β-molybdenum digermanide in I4/mmm by PET-MAD-S 1.6 (machine-learned potential) (remark: without LO-TO splitting) => highest-frequency Γ mode without LO–TO splitting 252 cm^-1
Zr<sub>2</sub>VC<sub>3</sub> in P4/mmm by r²SCAN => ΔE<sub>f</sub> -0.73 eV/atom